Formula & Space group & Functional & Volume [Å³/atom] \\
\hline
K2Pb2USe6 & C2/m & r2SCAN+rVV10 & 32 \\
CsTl2VSe4 & I-42m & r2SCAN+rVV10 & 32 \\